Simulation summary

InGaS₃ (P6₃/mmc) by PET-MAD-S 1.6 (machine-learned potential) -> elastic constant C44 39.82 GPa, Poisson's ratio (Hill average) 0.340, longitudinal speed of sound in a polycrystal 5.196 km/s, transverse speed of sound in a polycrystal 2.560 km/s, elastic Debye temperature 309.3 K
Al2NP (P3m1) by MACE-MPA-0 (machine-learned potential) -> elastic constant C44 53.89 GPa, Poisson's ratio (Hill average) 0.300, Vickers hardness (empirical estimate) 8.209 GPa, longitudinal speed of sound in a polycrystal 8.394 km/s, transverse speed of sound in a polycrystal 4.485 km/s, elastic Debye temperature 602.1 K